Task: estimate the rev-vdW-DF2 result for neutral V_S in rhombohedral LaPSY [R3m] (52-atom supercell, elemental reference states) (remark: doubtful: it includes the strain energy of another functional's geometry).
Answer: formation enthalpy 5.02 eV

Q: What does HSE give for Nd_La in orthorhombic CuLaO3 [Ama2] (1/6 substitution) (remark: doubtful)?
A: The computed largest Eg near the Fermi energy is 1.892 eV.

Task: estimate the r²SCAN result for monoclinic As4Ga5InP2 [Pm].
Answer: isotropic aggregate VP 5.197 km/s, aggregate shear-wave velocity VS 3.035 km/s and ΘD (elastic) 353.6 K

Q: What does SOGGA11 give for Y_Yb in cubic Cu4PdYb [F-43m] (1/4 substitution)?
A: The substitutional energy is -0.50 eV.

Q: What does r²SCAN give for a (010) surface slab of Pt2Ti (thickness ≈ 8 Å, Pd substituted for the outermost Pt)?
A: The magnetic moment per atom is 0.16 μB/atom.

Task: estimate the MACE-MPA-0 (machine-learned potential) result for orthorhombic Cu2GeSe2Te [Cmc21].
Answer: aggregate shear-wave velocity VS 1.841 km/s and ΘD (elastic) 213.0 K

Q: What does BEEF-vdW give for neutral V_Ta in orthorhombic PdPtRuTa [Pmmm] (periodic cell with 32 atoms)?
A: The near-Fermi-level density of states (DOS, window half-width ≈ 0.4 eV) is 0.844 states/eV per atom.

Q: What does GGA-PBEsol give for Au_Ni (next to 12 Al) in monoclinic Al8Ni3 [C2/m] (1/9 substitution)?
A: The substitutional energy is 0.58 eV.